Simulation summary

Task: estimate the HSE06 hybrid DFT result for a silicon dopant on an aluminum site neighboring a silicon dopant on an aluminum site in sapphire (Al$_{2}$O$_{3}$) (charge -1, spin 1/2, about C3 symmetry, nucleus: O with 4 Al at 1.85 to 1.98 Å, 4.11 Å from the atom with the most spin, mean of 3 alike) (remark: this charge is never the stable one).
Answer: principal ¹⁷O hyperfine value (smallest in size) -2.97 MHz, principal ¹⁷O hyperfine value (middle in size) -3.01 MHz, principal ¹⁷O hyperfine value (largest in size) -4.23 MHz and core-polarization part of the isotropic ¹⁷O hyperfine coupling 0.18 MHz